First-principles data

[HSE06] RbAgB2Br8 (R-3): calculated direct gap Eg^dir = 4.92 eV, calculated Eg^SOC = 4.69 eV
[r2SCAN+rVV10] Bi2 Cu1 Sr1 (P4/nmm): real part of the dielectric function at 633 nm = -1.4, ε2 at 633 nm = 3.1
[r²SCAN] Al1 Mn1 Rh2 (P4/mmm): ρλ product along the least favorable axis = 16.4 ×10⁻¹⁶ Ω m²
[r2SCAN+rVV10] Ho2 Rb3 Sb1 Te6 (C2/m): E(VB) − E(VB−1) = 0.14 eV
[r2SCAN+rVV10] CsMnUS3 (Cmcm): mean Bader basin volume V_Bader of Cs = 36.7 Å3, mean Bader basin volume V_Bader of Mn = 13.3 Å3, mean Bader basin volume V_Bader of U = 20.3 Å3, mean Bader basin volume V_Bader of S = 31.3 Å3
[r²SCAN] Li4UPu3Se8 (R-3m): NN Li–Se separation = 2.88 Å, NN Pu–Se separation = 2.92 Å, NN U–Se separation = 2.92 Å
[r²SCAN] Al2 Cu4 Ti1 Zn1 (P4/mmm): ε2^inter(0.5 eV) = 66, ε2^inter(0.75 eV) = 40, ε2^inter(1 eV) = 29, ε2^inter(1.25 eV) = 30, ε2^inter(1.5 eV) = 30, ε2^inter(2 eV) = 20
[r²SCAN] Br1 Cu1 S3 (Pmna): average electron effective mass = 0.89 mₑ
[r²SCAN] stephanite (Ag5SbS4): density ρ = 6.17 g/cm3 [experiment: density = 6.2 g/cm³ (stephanite, specific gravity of mineral)]
[r2SCAN+rVV10] Cl6 Li1 Pb1 Y1 (P-31c): E(VB) − E(VB−1) = 0.44 eV
[r2SCAN+U shifted to the HSE06 gap] Cr2 Mo1 O9 Sr3 (P-3m1): ordinary refractive index at 589 nm = 2.61, RI at 589 nm (along c) = 2.76
[r²SCAN] O4 Rb1 Si1 Y1 (P21/m): DOS effective mass md* of the conduction band = 0.52 mₑ, conduction-band effective DOS at room temperature = 9.4e+18 cm^-3, energy separation between the two lowest conduction bands = 0.91 eV, effective mass of holes = 3.9 mₑ, hole DOS mass mdh = 6.1 mₑ, hole effective density of states (Nv) at room temperature = 3.8e+20 cm^-3
[r²SCAN] Al3 Au6 In1 (P21/m): Au 5d PDOS per atom integrated over occupied states = 9.6, EF-referenced center of mass of the occupied Au 5d partial DOS = -5.23 eV, In 5s PDOS per atom integrated over occupied states = 1.3, EF-referenced center of mass of the occupied In 5s partial DOS = -5.57 eV, In 5p PDOS per atom integrated over occupied states = 2.1, EF-referenced center of mass of the occupied In 5p partial DOS = -4.08 eV
[r²SCAN] Bi1 La1 O3 (P21/c): La 5d PDOS per atom integrated over occupied states = 1.2, mean energy of the filled lanthanum 5d states measured from the valence band edge = -2.57 eV, La 4f PDOS per atom integrated over occupied states = 0.2, mean energy of the filled lanthanum 4f states measured from the valence band edge = -1.78 eV, Bi 6s PDOS per atom integrated over occupied states = 1.7, mean energy of the filled bismuth 6s states measured from the valence band edge = -8.52 eV
[r²SCAN] As1 Ge1 Ni14 (P4/mmm): formation energy per atom = -0.06 eV/atom
[r2SCAN+rVV10] Ca2AgBi (P4/mmm): real part of the dielectric function at 633 nm = -1.4, ε2 at 633 nm = 11
[r²SCAN] Al2 Hf1 Pd8 (Immm): avg. Bader charge (Hf) = 1.84 e, avg. Bader charge (Pd) = -0.70 e, avg. Bader charge (Al) = 1.87 e
[r²SCAN] Ce2 Na3 S6 Th1 (C2/m): formation energy per atom = -2.02 eV/atom
[r2SCAN+rVV10 shifted to the HSE06 gap] Al4 Ba1 Te7 (Pc): n∞ = 2.64, ε_inf = 6.98, refractive index at a wavelength of 589 nm = 2.89, long-wavelength birefringence = 0.041, birefringence at 589 nm = 0.056, photon energy at which the direct absorption coefficient reaches 1 μm⁻¹ = 2.69 eV
[HSE06] ZrSn2F8 (C2/m): calculated E_gap = 4.88 eV
[HSE06] Ca3 Se2 Te1 (Immm): calculated direct gap Eg^dir = 3.00 eV, calculated Eg^SOC = 2.33 eV, calculated direct band gap with SOC = 2.89 eV
[r²SCAN] Mg2 Sb1 (C2/m): real part of the dielectric function at 633 nm = 3.5, ε2 at 633 nm = 14
[r²SCAN] Fe1 Ni4 Rh1 (P6/mmm): Fe-site Vzz = -3.78 ×10²¹ V/m², (Vxx − Vyy)/Vzz at the Fe site = 0.00, Ni-site Vzz = -2.07 ×10²¹ V/m², (Vxx − Vyy)/Vzz at the Ni site = 0.00, magnitude of the Ni quadrupole coupling constant = 8.11 MHz, position of the highest-frequency peak in the nickel NQR spectrum = 4.05 MHz
[r2SCAN+rVV10] As2 B1 Cs1 Rb2 (C2/c): E(VB) − E(VB−1) = 0.04 eV
[r2SCAN+rVV10] Zn3SbBr3 (Pm): hull distance = 47 meV atom⁻¹, cohesive energy (E_coh) = 2.37 eV/atom, density ρ = 4.45 g/cm3, ΔHf (incl. SOC) = -0.617 eV/atom
[r²SCAN] Ca1 In2 Mg5 (Immm): ħω_p = 4.73 eV, root-mean-square Fermi velocity = 7.62 ×10⁵ m/s, resistivity–mean free path product (ρλ) = 18.9 ×10⁻¹⁶ Ω m², lowest Drude plasma frequency = 3.43 eV, maximum Drude plasma frequency = 6.27 eV, product of bulk resistivity and mean free path (ρ0λ) along the optimal axis = 13.4 ×10⁻¹⁶ Ω m²
[r2SCAN+U] Cs7 Fe2 O8 (P21/c): atomic volume = 23.5 A^3/atom
[r²SCAN] Ca5 Mn1 S6 (C2/m): maximum spin moment within an atomic sphere = 4.50 Bohr magnetons
[r2SCAN+rVV10] I8 K3 Sr1 Tl3 (R-3m): hull distance = 23 meV atom⁻¹, cohesive energy (E_coh) = 2.90 eV/atom, density ρ = 4.49 g/cm3, ΔHf (incl. SOC) = -1.292 eV/atom
[HSE06] RbGdMnO3 (Cmcm): largest absolute integrated magnetization in any Gd atomic sphere = 6.87 Bohr magnetons, largest absolute integrated magnetization in any Mn atomic sphere = 3.82 Bohr magnetons, largest absolute integrated magnetization in any O atomic sphere = 0.14 Bohr magnetons
[r2SCAN+rVV10] Cs3 Pb1 Se8 U3 (R-3m): absolute value of the spin moment μS at the U site (SOC included) = 2.11 Bohr magnetons, total spin moment M_spin with spin–orbit coupling (SOC) = 6.67 μB per formula unit
[r²SCAN] Ti3TaNb4 (Immm): elastic constant C11 = 190 GPa, elastic constant C12 = 138 GPa, elastic constant C13 = 106 GPa, elastic constant C22 = 183 GPa, elastic constant C23 = 130 GPa, elastic constant C33 = 201 GPa